Q: What does HSE06 (partly with r²SCAN force constants) + T-matrix and Boltzmann transport give for Cr_Ga in GaP (charge -1, 4 unpaired electrons, no free-carrier scattering, 1e20 defects/cm³) (remark: the same calculation in r2SCAN missed its lab check on dopants that give free carriers; the defect's scattering is probably a little low; leaves out scattering by the defect's spin or reorientation; rough, as its electronic state depends on the k-points)?
A: The relative decrease in lattice thermal conductivity κL at 300 K is 74 % and the defect-induced thermal resistivity at 300 K is 25 m K/kW.

Task: estimate the DFT-r2SCAN result for a Zn atom (bonded to 3 O and 1 H; to 3 O without the defect; 1.70 Å from the defect) at an O vacancy holding one H (charge +1; as H on metal; the missing O was bonded to 1 In and 3 Zn; nearest metals Zn at 1.9 Å, Zn at 2.0 Å, In at 2.3 Å, Zn at 2.6 Å and Zn at 3.4 Å) in amorphous indium zinc oxide with an atomic In:Zn ratio of 1:2 (remark: not checked against measurements; a learned potential made the glass; without the cell's charged background, about 0.2 eV higher per unit of positive charge; with the core hole its sign may differ).
Answer: initial-state ΔBE(Zn 1s) vs. the Zn mean in the defect-free film 0.71 eV and change in the atom's initial-state Zn 1s binding energy on introducing the defect 0.04 eV